crystal  symmetry  theory  result  observed
barium lanthanum manganese oxide (BaLa2MnO6)  F-43m, #216  r2SCAN+U  magnetic moment 0.0 Bohr magnetons per atom  -
tetragonal β-Bi2O3  -  r2SCAN  crystallographic density Dx 8.88 g cm⁻³; energy relative to competing phases 10 meV/atom; cohesive energy per atom 3.86 eV per atom  density = 9.14 g/cm³ (β, tetragonal); Bi2O3 (P21/c): cohesive energy = 3.61 eV per atom (heats of formation)